a bilayer of PtSSe (S-Pt-Se from the bottom) on PtSSe (Se-Pt-S from the bottom) with its upper layer shifted 5/12 of the cell's long diagonal from AcB BaC stacking, sites lettered from the bottom, anions in capitals, AcB CbA is at 1/3 by r2SCAN+rVV10 (remark: not checked against measurements) -> energy of this stacking minus that of AcB CbA stacking 7.25 meV per unit cell, d_int (distance between the layers' facing atomic planes) 3.034 Å